## cubic Laves phase Ir$_2$Sr
GGA-PBE results
energy of formation: -0.26 eV/atom

## InGaAs2 (P3m1)
MS2 results
remark: doubtful: it includes the strain energy of another functional's geometry
energy of formation: -0.25 eV/atom

## Sn$_3$Ti$_2$O$_{10}$ (P4$_2$/mnm, #136)
GGA-PBEsol results
remark: doubtful: it includes the strain energy of another functional's geometry
energy of formation: -2.31 eV/atom

## HfY$_2$GeO$_7$ (Cm, #8)
GGA-PBEsol results
energy of formation: -3.09 eV/atom

## Na$_6$SbPTe$_8$ (Amm2, #38)
PET-OMat-S (machine-learned potential) results
energy of formation: -0.52 eV/atom

## AlInPAs (P3m1, #156)
SCAN results
remark: doubtful: it includes the strain energy of another functional's geometry
energy of formation: -0.45 eV/atom

## SnGeSi$_2$O$_8$ (P3m1, #156)
MACE-MPA-0 (machine-learned potential) results
energy of formation: -2.21 eV/atom

## V$_2$TiNa$_6$F$_{18}$ (P$\bar{3}$m1, #164)
PBE+U results
energy of formation: -3.21 eV/atom

## GaInSb$_2$ (P3m1, #156)
revPBE results
remark: doubtful: it includes the strain energy of another functional's geometry
energy of formation: -0.12 eV/atom

## ZrMoTeO8 (P3m1)
PBE+D3(BJ) results
energy of formation: -1.92 eV/atom

## Sn$_2$NiAg$_5$ (Pmm2, #25)
WC results
remark: doubtful: it includes the strain energy of another functional's geometry
energy of formation: 0.01 eV/atom

## PdNiIn2 (P21/m)
GGA-PBE results
energy of formation: -0.28 eV/atom

## V$_3$Ta$_3$B$_8$ (Cm, #8)
GGA-PBEsol results
energy of formation: -0.83 eV/atom

## InScN$_2$ (R$\bar{3}$m, #166)
GGA-PBEsol results
energy of formation: -0.91 eV/atom

## BiScO$_3$ (bismuth scandate) (P4mm, #99)
GGA-PBE results
energy of formation: -2.29 eV/atom

## HgGeSeTe (P4/mmm, #123)
GGA-PBEsol results
energy of formation: -0.08 eV/atom